Simulation summary

According to PBE, ordered AgBr0.75Cl0.25 (Pm-3m, cubic) has a calculated density of 6.050 g/cc, a ⟨d_NN⟩ of 2.894 Å, a unit-cell parameter a of 5.789 Å, a mean Cl–neighbor distance (6 nearest neighbors) of 2.894 Å and a mean Br–neighbor distance (6 nearest neighbors) of 2.894 Å.
According to PBEsol, Ag1 Br2 Cu1 (P-4m2, tetragonal) has a calculated density of 5.493 g/cc, a ⟨d_NN⟩ of 2.482 Å, a mean Ag–neighbor distance (4 nearest neighbors) of 2.657 Å and a mean Cu–neighbor distance (4 nearest neighbors) of 2.424 Å.
At the PBEsol level, CaLaIn2 (I4/mmm) shows a calculated density of 5.965 g/cc, a ⟨d_NN⟩ of 3.227 Å, a unit-cell parameter a of 7.194 Å, a unit-cell parameter c of 8.790 Å, a mean Ca–neighbor distance (12 nearest neighbors) of 3.474 Å and a mean La–neighbor distance (12 nearest neighbors) of 3.462 Å.
At the PBEsol level, elpasolite Cs2NaScF6 (Fm-3m, cubic) shows a calculated density of 4.375 g/cc, a ⟨d_NN⟩ of 2.277 Å, a unit-cell parameter a of 8.793 Å and a mean Cs–neighbor distance (12 nearest neighbors) of 3.114 Å. Experiment gives Cs2NaScF6 (Fm-3m) a = 8.853 Å (cubic, perovskite-related).
At the PBE+D3(BJ) level, Bi1 S1 Sb3 Se3 Te2 (Cm, monoclinic) shows a calculated density of 6.409 g/cc, a ⟨d_NN⟩ of 2.714 Å, a unit-cell parameter a of 14.52 Å, a unit-cell parameter b of 4.049 Å, a unit-cell parameter c of 9.714 Å and a β angle of the conventional unit cell of 94.84 °.
At the PBE level, ordered BiAl0.5Ga0.5O3 (R3, rhombohedral) shows a calculated density of 8.428 g/cc, a ⟨d_NN⟩ of 2.005 Å, a unit-cell parameter a of 5.511 Å, a unit-cell parameter c of 13.72 Å, a mean Ga–neighbor distance (6 nearest neighbors) of 2.034 Å and a mean Al–neighbor distance (6 nearest neighbors) of 1.955 Å.
According to PBEsol, ordered HgTe0.25Se0.75 (P-43m, cubic) has a calculated density of 7.979 g/cc, a ⟨d_NN⟩ of 2.689 Å, a unit-cell parameter a of 6.239 Å, a mean Te–neighbor distance (4 nearest neighbors) of 2.780 Å and a mean Se–neighbor distance (4 nearest neighbors) of 2.676 Å.
At the PBE level, B2 In1 N7 Sc4 (Cm, monoclinic) shows a calculated density of 4.150 g/cc, a ⟨d_NN⟩ of 1.869 Å, a unit-cell parameter a of 13.45 Å, a unit-cell parameter b of 3.017 Å, a unit-cell parameter c of 8.388 Å and a β angle of the conventional unit cell of 103.1 °.
At the r²SCAN level, As2 Ga3 O12 P1 (C2, monoclinic) shows a calculated density of 3.991 g/cc, a unit-cell parameter a of 8.534 Å, a unit-cell parameter b of 5.014 Å, a unit-cell parameter c of 11.32 Å, a β angle of the conventional unit cell of 90.03 ° and a mean P–neighbor distance (4 nearest neighbors) of 1.536 Å.
At the r²SCAN level, ordered PdSbTe0.25Se0.75 (R3, rhombohedral) shows a calculated density of 7.906 g/cc, a ⟨d_NN⟩ of 2.663 Å, a unit-cell parameter a of 9.129 Å, a unit-cell parameter c of 11.15 Å, a mean Se–neighbor distance (4 nearest neighbors) of 2.678 Å and a mean Te–neighbor distance (4 nearest neighbors) of 2.732 Å.
At the PBEsol level, Cl4 Cs1 K1 Pd1 (Imma, orthorhombic) shows a calculated density of 3.077 g/cc, a ⟨d_NN⟩ of 2.581 Å, a unit-cell parameter a of 8.826 Å, a unit-cell parameter b of 9.996 Å, a unit-cell parameter c of 10.28 Å and a mean Cs–neighbor distance (8 nearest neighbors) of 3.445 Å.
According to PBEsol, ordered Hf0.75Zr0.25N (Pm-3m, cubic) has a calculated density of 12.32 g/cc, a ⟨d_NN⟩ of 2.257 Å, a unit-cell parameter a of 4.514 Å, a mean Hf–neighbor distance (6 nearest neighbors) of 2.257 Å and a mean Zr–neighbor distance (6 nearest neighbors) of 2.257 Å.